Simulation summary

At the r2SCAN ΔSCF on r2SCAN+rVV10 geometries level, a C atom (bonded to 3 H and C; one of 4 alike) of intact adsorbed SiH2(NEt2)2 on adsorbate-free Mo (110) facet (0.65 nm⁻² coverage) (remark: not checked against measurements; at best metastable, as a reacted form is lower) shows a core-level C 1s binding-energy shift (relative to C bonded to 3 H and C in gaseous SiH2(NEt2)2, after adding the adsorbate-free surface's work function) of -0.81 eV, an initial-state part of the C 1s shift (relative to C bonded to 3 H and C in gaseous SiH2(NEt2)2, after adding the adsorbate-free surface's work function) of 1.35 eV and a final-state (screening) part of the C 1s shift (relative to C bonded to 3 H and C in gaseous SiH2(NEt2)2, after adding the adsorbate-free surface's work function) of -2.16 eV. According to PBEsol ΔSCF on r2SCAN+rVV10 geometries, a C atom (in C4H10N; bonded to 3 H and C; one of 2 alike) of the adsorbed product of the step SiH2(NEt2)2 → SiH2(NEt2)* + NEt2* on pristine TiN(100) (0.86 nm⁻² coverage) (remark: not checked against measurements; the program warned about the relaxation's electronic state; the product may have lower forms; the hole is probably overscreened in this small cell) has a core-level C 1s binding-energy shift (relative to C bonded to 3 H and C in gaseous SiH2(NEt2)2, after adding the adsorbate-free surface's work function) of -1.65 eV. According to RPBE ΔSCF on r2SCAN+rVV10 geometries, a C atom (in C5H5Co; bonded to H, 2 C and Co; one of 5 alike) of the adsorbed product of the step Co(C5H5)(CO)* → Co(C5H5)* + CO* (earlier: CoCp(CO)2 dissociates at its bond to CO) on adsorbate-free Pt (111) facet (0.94 nm⁻² coverage) (remark: not checked against measurements; the program warned about the relaxation's electronic state; the product may have lower forms) has a core-level C 1s binding-energy shift (relative to C bonded to H, 2 C and Co in gaseous CoCp(CO)2, after adding the adsorbate-free surface's work function) of -1.33 eV. At the r2SCAN ΔSCF on r2SCAN+rVV10 geometries level, a C atom (bonded to 2 H and 2 C; C-C 1.51 to 1.52 Å) of intact adsorbed BuNH2 on adsorbate-free W (110) facet (0.88 nm⁻² coverage) (remark: not checked against measurements) shows a core-level C 1s binding-energy shift (relative to C bonded to 2 H and 2 C in gaseous BuNH2, 1.52 and 1.53 Å from its heavy neighbours, after adding the adsorbate-free surface's work function) of -0.57 eV, an initial-state part of the C 1s shift (relative to C bonded to 2 H and 2 C in gaseous BuNH2, 1.52 and 1.53 Å from its heavy neighbours, after adding the adsorbate-free surface's work function) of 1.80 eV and a final-state (screening) part of the C 1s shift (relative to C bonded to 2 H and 2 C in gaseous BuNH2, 1.52 and 1.53 Å from its heavy neighbours, after adding the adsorbate-free surface's work function) of -2.37 eV. According to PBEsol ΔSCF on r2SCAN+rVV10 geometries, a C atom (in C6H18HfN3; bonded to 3 H and N; one of 6 alike) of the adsorbed product of the step O-H* + Hf(NMe2)4 → O-Hf(NMe2)3* + HNMe2 on hydroxylated MgO(111), with 13.1 bridging OH per nm² (coverage 1.09 per nm²) (remark: not checked against measurements; the product may have lower forms) has a core-level C 1s binding-energy shift relative to C bonded to 3 H and N in gaseous Hf(NMe2)4, a mean over 8 such atoms of -2.67 eV. At the r2SCAN ΔSCF on r2SCAN+rVV10 geometries level, a C atom (bonded to H, 2 C and Zr, and to Ru of the surface) of intact adsorbed ZrCp(NMe2)3 on adsorbate-free Ru (0001) facet (0.99 nm⁻² coverage) (remark: not checked against measurements; partly dissociated, with a bond stretched by over 18%) shows a core-level C 1s binding-energy shift (relative to C bonded to H, 2 C and Zr in gaseous ZrCp(NMe2)3, after adding the adsorbate-free surface's work function) of -0.31 eV, an initial-state part of the C 1s shift (relative to C bonded to H, 2 C and Zr in gaseous ZrCp(NMe2)3, after adding the adsorbate-free surface's work function) of 2.16 eV and a final-state (screening) part of the C 1s shift (relative to C bonded to H, 2 C and Zr in gaseous ZrCp(NMe2)3, after adding the adsorbate-free surface's work function) of -2.47 eV. At the PBEsol ΔSCF on r2SCAN+rVV10 geometries level, a C atom (in C4H10In; bonded to 3 H and C; one of 2 alike) of the adsorbed product of the step O-H* + InEt3 → O-InEt2* + C2H6 on hydroxylated wurtzite ZnO(0001), with 5.6 bridging OH per nm² (coverage 0.92 per nm²) (remark: not checked against measurements; the slab has an unscreened polarization field; the product may have lower forms) shows a core-level C 1s binding-energy shift (relative to C bonded to 3 H and C in gaseous InEt3) of -2.17 eV. According to HSE06 ΔSCF, a C atom (bonded to 4 Si at 1.84 to 1.93 Å; 2.1 Å from the defect's centre; 2.9 Å into the 4H-SiC from the interface) at interstitial H (charge -1; 1.7 Å into the 4H-SiC from the interface) in a stack of SiO2 film on (1-100)-oriented 4H-SiC (remark: atoms' shifts narrowly missed their lab check; one small model of the interface) has a C 1s core-level shift (CLS) referenced to the average binding energy inside the 4H-SiC with the defect absent of -0.48 eV. According to r2SCAN ΔSCF on r2SCAN+rVV10 geometries, a C atom (bonded to N and 3 C; one of 2 alike) of intact adsorbed SiH2(NHtBu)2 on fluorinated monoclinic HfO2(-111) with a surface F density of 18.3 × 10¹⁴ cm⁻² (0.76 nm⁻² coverage) (remark: not checked against measurements; the surface is metastable, as it has a lower form; a bond of the surface opens) has a core-level C 1s binding-energy shift (relative to C bonded to N and 3 C in gaseous SiH2(NHtBu)2) of 0.02 eV, an initial-state part of the C 1s shift (relative to C bonded to N and 3 C in gaseous SiH2(NHtBu)2) of 0.85 eV and a final-state (screening) part of the C 1s shift (relative to C bonded to N and 3 C in gaseous SiH2(NHtBu)2) of -0.83 eV. At the r2SCAN ΔSCF on r2SCAN+rVV10 geometries level, a C atom (in C4CrO4; bonded to O and Cr, and to Rh of the surface; C-O 1.21 Å, C-Cr 1.90 Å, C-surface Rh 2.10 Å) of reacted Cr(CO)6 (split into C4CrO4 (on Rh) and 2 × CO (on Rh)) on adsorbate-free Rh (111) facet (1.01 nm⁻² coverage) (remark: not checked against measurements; other products may be lower) shows a C 1s BE shift (adsorbate-free surface WF added, ref. C bound to O and Cr in Cr(CO)6 gas) of -3.23 eV, an initial-state part of the C 1s shift (relative to C bonded to O and Cr in gaseous Cr(CO)6, after adding the adsorbate-free surface's work function) of -0.03 eV and a final-state (screening) part of the C 1s shift (relative to C bonded to O and Cr in gaseous Cr(CO)6, after adding the adsorbate-free surface's work function) of -3.20 eV. At the HSE06 ΔSCF on r2SCAN+rVV10 geometries level, a C atom (bonded to H, O and 2 C) of intact adsorbed iPrOH on hydroxylated (0001) slab of hexagonal La2O3 (OH coverage: 10.0 nm⁻²) (0.83 nm⁻² coverage) (remark: not checked against measurements; one of several forms of this termination; the surface is metastable, as it has a lower form; a little less sure, as it converged slowly) shows a ΔBE(C 1s) vs. gas-phase iPrOH C bonded to H, O and 2 C of -1.41 eV. At the all-electron r2SCAN ΔSCF on r2SCAN+rVV10 geometries level, a C atom (bonded to 3 H and O) of gaseous methanol (MeOH) (isolated, in vacuum) shows a C 1s XPS peak shift in binding energy, referenced to C with 4 bonded H neighbours in CH4 vapour of 1.63 eV. According to r2SCAN ΔSCF on r2SCAN+rVV10 geometries, a C atom (bonded to 3 H and N; C-N 1.46 Å; one of 3 alike) of intact adsorbed Al(NMe2)3 on O-covered Ir(111) (0.25 ML, fcc sites, 2×2) (0.98 nm⁻² coverage) (remark: not checked against measurements) has a core-level C 1s binding-energy shift (relative to C bonded to 3 H and N in gaseous Al(NMe2)3, after adding the adsorbate-free surface's work function) of 0.00 eV, an initial-state part of the C 1s shift (relative to C bonded to 3 H and N in gaseous Al(NMe2)3, after adding the adsorbate-free surface's work function) of 1.85 eV and a final-state (screening) part of the C 1s shift (relative to C bonded to 3 H and N in gaseous Al(NMe2)3, after adding the adsorbate-free surface's work function) of -1.85 eV. At the PBEsol ΔSCF on r2SCAN+rVV10 geometries level, a C atom (in C5H14InO; bonded to 3 H and In; one of 2 alike) of reacted InMe2(OiPr) (turned into C5H14InO (with H from the slab, on O)) on α-cristobalite SiO2(101) surface with 4.9 single silanol groups per nm² (0.61 nm⁻² coverage) (remark: not checked against measurements; other products may be lower) shows a core-level C 1s binding-energy shift (relative to C bonded to 3 H and In in gaseous InMe2(OiPr)) of -0.31 eV. At the r2SCAN ΔSCF level, the aluminum-boron pair (Al_{C}–B_{C}) in diamond (C) (charge 0, atom: C with 3 C at 1.50 to 1.52 Å and 1 Al at 1.78 Å, 1.8 Å from the defect) (remark: such values missed their lab check; one k-point can split like atoms by about 0.3 eV) shows a C 1s core-level binding energy shift from the defect-free crystal of -2.17 eV, an initial-state contribution to the C 1s core-level shift relative to the perfect crystal of -2.20 eV and a final-state contribution to the C 1s core-level shift relative to the perfect crystal of 0.03 eV. At the PBEsol ΔSCF on r2SCAN+rVV10 geometries level, a C atom (bonded to 3 H and Al; one of 2 alike) of intact adsorbed AlMe2(OiPr) on bare m-ZrO2(-111) surface (0.75 nm⁻² coverage) (remark: not checked against measurements) shows a C 1s core-electron binding energy shift (ΔCEBE) relative to C attached to 3 H and Al in an isolated (CH3)2AlOCH(CH3)2 molecule of -1.04 eV.